{"compound": "intermetallic Zr2PtPd", "space_group": "#38", "method": "PBEsol", "lowest ω_opt(Γ) (< 0 if imaginary) [1/cm]": 98.14}
{"compound": "NbWRuC3", "space_group": "Cm", "method": "r²SCAN+SOC", "ΔHf [eV atom⁻¹]": -0.1}
{"compound": "intermetallic Hf2Mn3Ir", "space_group": "#166", "system": "-2% isotropic strain within the (11-20) plane", "method": "PBEsol", "remark": "not the ground state; doubtful", "calculated band-gap energy [eV]": 0.0}
{"compound": "barium magnesium bismuth oxide (BaMg2Bi2O8)", "space_group": "#148", "method": "PET-OMat-S+D3(BJ) (machine-learned potential)", "remark": "without LO-TO splitting", "ω_max(Γ) [1/cm]": 645}